- CaLaPd2Al4 [Amm2]: r²SCAN R(450 nm) 55 %, R(550 nm) 53 %, R(633 nm) 52 %, R(650 nm) 52 %
- HfZn3 [Pm-3m]: r²SCAN minimum hafnium–zinc bond distance d_min 2.83 Å